Computed values

Within PBE-1/2, Al3N5TiZn (P63mc) is found to have an excess of the least direct gap over the band gap in PBE-1/2 of 0.27 eV. AlMnPt2 (P4/mmm) was studied in r2SCAN, where its formation energy equals -0.9 eV/atom. Cl6Cs2CuFe (I4/mmm) was studied in r2SCAN, where its density equals 3.85 g/cm³ and its cohesive energy equals 3.30 eV/atom. Within r2SCAN, KCO2F (I41cd) is found to have a volume of 15 Å³/atom. Within r2SCAN, Ag2Cr3NbS8 (C2) (remark: the magnetic order is undecided) is found to have a magnetic moment of 0.6 μB/atom. Ag2HgS2 (P21/c) was studied in r²SCAN+rVV10, where its formation energy equals -0.1 eV/atom. Ba4In2O11Ti2 (Fmm2) was studied in HSE06, where its theoretical band gap equals 3.6 eV. Within r²SCAN+rVV10, ordered K0.25Li0.75Br (Pmn21) is found to have a density of 2.82 g/cm³ and a cohesive energy of 3.21 eV/atom.